Simulation summary

formula  case  functional  remark  Mo 3d BE shift with respect to the mean line of pristine 1L MoS<sub>2</sub> [eV]
a-HfO<sub>2</sub>/ML-MoS<sub>2</sub>  Mo atom (bonded to 5 S at 2.36 to 2.39 Å; 2.4 Å from the defect's centre; 3.0 Å into the monolayer MoS2 from the other interface) at an S vacancy (charge 0; 1.5 Å into the monolayer MoS2 from the interface) in a stack  r²SCAN ΔSCF on HSE06+D3(BJ) geometries  atoms' shifts narrowly missed their lab check; one small model of the interface  -0.15